{"compound": "pentatitanium trisilicide", "space_group": "P63/mcm, no. 193", "system": "tungsten diffusing interstitially", "method": "r²SCAN", "magnetic moment of W (at the transition state) [μB]": 0.0, "relaxation volume (at the transition state) [Å³]": 17.4, "shortest W-Ti distance (at the transition state) [Å]": 2.26, "shortest W-Si distance (at the transition state) [Å]": 2.84}
{"compound": "substitutional F on the O site in amorphous In-Zn-O (In:Zn = 2:1)", "method": "HISS", "remark": "a learned potential made the glass; not checked against measurements; only 8 of 16 sites gave a value; some sites trap no further electrons; some of its traps are shallow in r2SCAN, and may ionise in a larger cell", "standard deviation over sites of the transition level (+1/-1) [eV]": 0.33}
{"compound": "otherwise H-covered Si(001)-2×1 with rebonded SB steps", "system": "reaction CH3* + H* → CH4(g) (recombinative desorption) at the two atoms of the upper terrace's last dimer (Ge-CH3 and Ge-H), 4.73 nm² cell", "method": "HSE06-D3(BJ)//r2SCAN+rVV10 with a ωB97M-V cluster correction", "remark": "r2SCAN+rVV10 missed its lab check on barriers", "activation barrier [eV]": 2.70, "reverse barrier (from the adsorbed products) [eV]": 1.67}
{"compound": "AlHI2 adsorbed on the (110) facet of Al3Ta with Al as the terminating layer", "method": "rev-vdW-DF2", "remark": "this method missed its lab check", "adsorption energy (negative if bound) [eV]": -2.53, "formation energy (against Al(s), HI(g) and H2(g)) [eV]": -3.96}
{"compound": "tetragonal PbTiO3", "space_group": "P4mm", "system": "In on Pb's site, with the pure elements as reservoirs", "method": "r2SCAN with HSE06 band edges", "remark": "not checked against measurements", "formation energy with Fermi level in mid gap [eV]": 0.32, "most stable charge with Fermi level in mid gap [e]": 1}
{"compound": "bare amorphous InGaZnO4", "system": "surface Zn atom (bonded to 3 O, and to N of the adsorbate; 1.2 Å below the adsorbate-free surface's top heavy atom) beside reacted Ti(NMe2)4 (split into C6H18N3Ti (on O and Zn) and C2H6N (on Ga)), coverage 0.86 per nm²", "method": "PBEsol ΔSCF on r2SCAN+rVV10 geometries", "remark": "its lab check passed, but had no case like this; one small patch, and a learned potential made the glass; other products may be lower", "core-level Zn 2p3/2 binding-energy shift (relative to the substrate's own line) [eV]": 0.33}
{"compound": "NH2/HfN(100), Hf/N-terminated surface", "system": "1.03 nm² cell", "method": "optB88-vdW//rev-vdW-DF2", "remark": "not checked against measurements; the program warned about an electronic state", "mean formation energy per adsorbate (1.0 per nm², against NH3(g) and H2(g)) [eV]": -1.25, "mean formation energy per adsorbate (7.8 per nm², against NH3(g) and H2(g)) [eV]": -1.40, "mean formation energy per adsorbate (9.7 per nm², against NH3(g) and H2(g)) [eV]": -1.34, "mean formation energy per adsorbate (11.7 per nm², against NH3(g) and H2(g)) [eV]": -1.21}
{"compound": "a-In–Ga–Zn–O with cation ratio In:Ga:Zn = 2:1:1", "system": "O atom (bonded to 2 In and 1 Zn; to 3 In and 1 Zn without the defect; 2.98 Å from the defect) at interstitial H (charge +1; as a hydroxyl; nearest metals Ga at 2.5 Å, In at 2.6 Å, In at 2.6 Å, Zn at 2.8 Å and In at 2.9 Å)", "method": "LAK on r2SCAN geometries", "remark": "such values missed their lab check; a learned potential made the glass; the sign means little, as η is near 1", "quadrupole coupling C_Q of ¹⁷O [MHz]": 2.32}
{"compound": "corundum (alumina)", "system": "chlorine–vacancy defect pair (Cl_O–Vac_Al), charge +1, spin 1/2, about C1 symmetry, nucleus: Al with 6 O at 1.81 to 2.01 Å, 1.92 Å from the atom with the most spin", "method": "HSE", "remark": "the ground state is unsure; the isotropic part lacks core polarization", "isotropic ²⁷Al hyperfine coupling a [MHz]": -17.3, "axial ²⁷Al hyperfine coupling b (A∥ = a + 2b) [MHz]": 0.93}
{"compound": "A-type lanthanum oxide", "system": "fluorine at the oxygen position, charge 0, spin 1/2, on the O site with 6 La at a mean 2.73 Å, about C3v symmetry, nucleus: La with 7 O at 2.33 to 2.75 Å, 3.86 Å from the atom with the most spin, mean of 3 alike", "method": "PBEsol on HSE06 geometries", "remark": "hardly checked against measurements for such a metal; this charge is never the stable one; the defect's images may have set the spin's place; the orbital term is left out, and may be large; the isotropic part lacks core polarization", "isotropic ¹³⁹La hyperfine coupling a [MHz]": 14.3, "axial ¹³⁹La hyperfine coupling b (A∥ = a + 2b) [MHz]": 0.37}
{"compound": "amorphous In-Ga-Zn oxide (In:Ga:Zn = 1:1:2)", "system": "O atom (bonded to 2 In, 1 Ga and 1 Zn; 2.32 Å from the defect) at interstitial H (charge -1; as a hydroxyl; nearest metals Ga at 2.3 Å, Zn at 2.4 Å, Zn at 2.5 Å, Zn at 2.5 Å and In at 3.1 Å)", "method": "HSE06 on r2SCAN geometries", "remark": "such values missed their lab check; a learned potential made the glass; it may ionize in a larger cell; metals trap two of the electrons, and in HSE06 such forms are almost never as stable as charge +1", "quadrupole coupling C_Q of ¹⁷O [MHz]": -3.73}
{"compound": "isolated neutral Ar–Zr atom pair", "system": "lowest electronic state found, spin-unrestricted", "method": "scalar-relativistic ωB97M-V", "remark": "unlike r2SCAN's", "net number of unpaired spins (1 Å apart)": 0.00, "net number of unpaired spins (1.2 Å apart)": 2, "net number of unpaired spins (1.3 Å apart)": 2, "net number of unpaired spins (1.4 Å apart)": 2, "net number of unpaired spins (1.5 Å apart)": 2, "net number of unpaired spins (2.2 Å apart)": 2}